r²SCAN gives the (211) surface of Th3Si2 (P4/mbm) a surface energy of 1.36 J m-2.